DFT results

r2SCAN meta-GGA predicts that In2Ni9Cr (space group P4/mmm) (remark: metallic, and in good metals electrons carry most of the heat) has a B/G of 2.21, a vl of 5.56 km/s, a vt of 2.95 km/s, a mean sound speed of 3.30 km/s, a TD of 429 K and a lower limit of lattice thermal conductivity of 1.2 W m-1 K-1.